Crystal	Symmetry	Case	Functional	Result
K3Fe2Cl9	Cm	-	r2SCAN+U+rVV10	site magnetic moment (max.) 3.97 μB; J$_{s}$ 0.00 T; energy of the lowest non-ferromagnetic order relative to the ferromagnetic state -60 meV per magnetic atom
LiFe(O$_{2}$)$_{2}$	No. 86	-	r2SCAN+U	total magnetic moment per atom 0.00 μB per atom
LiIrB	No. 70	-	DFT-PBE	bulk modulus K 164 GPa
Rb$_{3}$SbBrCl$_{5}$	No. 1	spin-unpolarized	r2SCAN+rVV10	V/N 34.5 Å³ per atom